Task: estimate the transition-state theory on rev-vdW-DF2//r2SCAN+rVV10 result for tricarbonyl(trimethylenemethane)ruthenium adsorbed on a full inhibitor layer of butyltrihydroxysilane (bound by Si(nBu)(OH)3 + H* → SiC4H11O2* + H2O; 2.8 per nm²), less one molecule per cell, on amorphous SiO2 with 4.1 OH per nm² (1.45 nm² cell) (remark: not checked against measurements; one patch of a glass that a learned potential made; the slab has a lower form; with estimated vibrations).
Answer: log10 of the molecular desorption rate constant in s⁻¹ at 150 °C 12.3